Computed values

[r2SCAN+rVV10] bare β-Si3N4(0001), C atom (bonded to H and 2 C; one of 4 alike) of intact adsorbed ZrCp(NMe2)3, coverage 0.67 per nm² (remark: the surface is metastable, as it has a lower form; partly dissociated, with a bond stretched by over 18%): bond length C-H = 1.08 Å, shortest bond length C-C = 1.37 Å, longest bond length C-C = 1.43 Å, height above the adsorbate-free surface's top heavy atom = 5.3 Å
[r2SCAN] Ru replacing Si at the (211) twin in C11b-structured WSi2, one solute per 0.85 nm² of boundary area (remark: not checked against measurements): Rice-Wang change in the work of separation per solute atom (negative if embrittling) (solute left where the cleavage finds it) = 1.43 eV, change in the work of separation per area (solute left where the cleavage finds it) = 0.27 J/m², free-surface segregation energy from a substitutional site in bulk WSi2 (negative if bound) (solute left where the cleavage finds it) = -1.37 eV
[r2SCAN on HSE06 geometries] o-hafnia (Pca21), Si-Sc pair (Si_Hf–Sc_Hf), charge 0, spin 1/2, about C1 symmetry, nucleus: Sc with 7 O at 2.03 to 2.57 Å, part of the defect, 2.57 Å from the atom with the most spin (remark: transition-metal guests' couplings missed their lab check; a lower, rearranged state exists; the electron may be partly the host's own): isotropic ⁴⁵Sc hyperfine coupling a = -1.33 MHz, axial ⁴⁵Sc hyperfine coupling b (A∥ = a + 2b) = 0.90 MHz
[harmonic transition-state theory on r2SCAN+rVV10//rev-vdW-DF2] elementary step Al(C2H5)2(ads) + ZrF4(ads) → Al(C2H5)2F(ads) + ZrF3(ads) on Al-terminated D0_23 ZrAl3(110) (remark: the same calculation in rev-vdW-DF2 missed its lab check on barriers; a reactant or product has no intact minimum): log10 of the backward rate constant in s⁻¹ (300 °C, per site at unit coverages) = 9.2
[r2SCAN on HSE06 geometries] monoclinic ZrO2 (P21/c), Ga on Zr's site next to a vacancy of O, charge -2, spin 1/2, on the O site with 3 Zr at a mean 2.09 Å, about C1 symmetry, nucleus: O with 4 Zr at 2.15 to 2.27 Å, 3.98 Å from the atom with the most spin (remark: in a test radical the isotropic part was over 25% off the all-electron value): isotropic ¹⁷O hyperfine coupling a = -3.81 MHz, axial ¹⁷O hyperfine coupling b (A∥ = a + 2b) = -2.66 MHz
[HSE06 ΔSCF on r2SCAN geometries] amorphous Ga-Zn oxide (Ga:Zn = 1:1), Zn atom (with a share of the trapped electrons; neighbours O at 1.95, 1.96 and 2.50 Å; nearest metal Ga at 2.34 Å; 2.27 Å from the defect) at interstitial H (charge -1; as a hydroxyl; nearest metals Zn at 2.2 Å, Zn at 2.3 Å, Zn at 2.4 Å, Zn at 2.5 Å and Zn at 2.8 Å) (remark: not checked against measurements; a learned potential made the glass; metals trap two of the electrons; includes a lasting rearrangement of the glass; without the cell's charged background, about 0.2 eV higher per unit of positive charge): core-level Zn 2p binding-energy shift (relative to its element's mean in the defect-free film) = 0.20 eV
[rev-vdW-DF2] SF6 adsorbed on bare Cu(100), coverage 0.99 per nm², intact (remark: the same calculation in r2SCAN+rVV10 missed its lab check; at best metastable, as a reacted form is lower in r2SCAN+rVV10): adsorption energy (negative if bound) = -0.18 eV
[RPBE on rescaled r2SCAN geometries] cobalt (Fm-3m), Ti_Co-N_i pair, separated by 3.08 Å, 3 host atoms adjacent to both, 6 Co around N, 108-site supercell (remark: not checked against measurements): binding energy (positive if they attract) = 0.090 eV
[rev-vdW-DF2] reaction Al(CH3)2Cl* → Al(CH3)2* + Cl* on Al-terminated θ-CuAl2(001) precovered with 8.2 Cl per nm², cell cross-section 1.46 nm^2 (remark: this method missed its lab check on clean surfaces' barriers; the surface itself rearranges; the layer rearranges into a higher form than its reference, and a lower one may exist; only an estimate, as no saddle converged; it binds differently on the clean surface): energy of the transition state less that on the clean surface, both relative to the gas = 1.89 eV
[HSE06] HZO (Pc), Y-Al pair (Y_Zr–Al_Hf), polar orthorhombic phase, Hf and Zr in alternate (001) planes, charge -1, spin 1/2, about C1 symmetry, nucleus: Hf with 7 O at 2.03 to 2.28 Å, 4.63 Å from the atom with the most spin (remark: this charge is never the stable one; the isotropic part lacks core polarization): isotropic ¹⁷⁷Hf hyperfine coupling a = 3.19 MHz, axial ¹⁷⁷Hf hyperfine coupling b (A∥ = a + 2b) = 0.70 MHz
[rev-vdW-DF2] MoF4–F bond-breaking step MoF5* → MoF4* + F* on Si-terminated Mo3Si(110) with 5.9 CH3 nm⁻² preadsorbed, cell cross-section 1.35 nm^2 (remark: the surface itself rearranges; the layer rearranges into a higher form than its reference, and a lower one may exist; further bonds break past the saddle): Mo-F distance in the transition state (breaking bond) = 2.68 Å, magnitude of the transition state's imaginary frequency (rigid slab) = 86 cm-1, net Bader charge on the adsorbate in the transition state = -2.10 e, zero-point correction to the forward barrier = -0.02 eV
[RPBE//r2SCAN+rVV10] zb-ZnS(110) with 1 ML H2S (one per top Zn), a third of the H2S dissociated to SH + H, etch step *Zn + *SH + HF(g) + HF(g) → *Zn-F + HF(g) + H2S(g) (HF turning SH into H2S, with a second HF as the proton's relay), 1.22 nm^2 surface supercell (remark: not checked against measurements; other bonds change too; the reference surface relaxed to a lower form): reaction energy (from the separated reactants to the separated products) = 0.38 eV
[HSE06] A-type lanthana, O-site C (C_O), spin state with total moment 1 μB for defect charge +1 and 2 μB for defect charge 0, metastable form of the defect at charge +1 (remark: one charge is never the lowest (negative U); a lower electronic state was found): transition level above valence band (+1/0) = 1.73 eV, transition level below conduction band (+1/0) = 3.51 eV
[rev-vdW-DF2] SiCl4 adsorbed on Ni-terminated δ-Ni2Si(100) (axes b < a < c) precovered with 5.7 Cl per nm², cell cross-section 1.05 nm^2: shortest bond from adsorbate Cl to surface Ni = 2.31 Å, longest Cl-Si bond length within the adsorbate = 2.10 Å
[HSE06-D3(BJ)//r2SCAN+rVV10] otherwise clean 2×1-reconstructed Si(001) surface, reaction CH3* → CH2* + H* (decomposition of an adsorbed fragment; the group's H moves to a surface Si atom that is bonded to its site, and its C atom bonds to a surface Si atom that is bonded to its site) at neighbouring atoms of two dimers in one row (Si-CH3 and Si-H), slab area 2.36 nm² per cell (remark: not checked against measurements; a state with two lone dangling bonds may have a lower, spin-polarized form): reaction energy = 0.24 eV
[r2SCAN+rVV10] tungsten disulphide (P63/mmc), 2H structure, tensile strain applied along [0001], other strain components free to relax: distance between the W-S neighbours that the load stretches most (at 10% tensile strain) = 2.408 Å, distance between the W-S neighbours that the load stretches most (at 12.5% tensile strain) = 2.407 Å